formula & symmetry & functional & μ$_{eff}$ (free f ion, 300 K) [μB] \\
\hline
Sm$_{2}$Au$_{9}$Al$_{3}$ & No. 15 & the free ion's multiplets & 1.6 \\
KUS$_{2}$ & No. 166 & the free ion's multiplets & 3.8 \\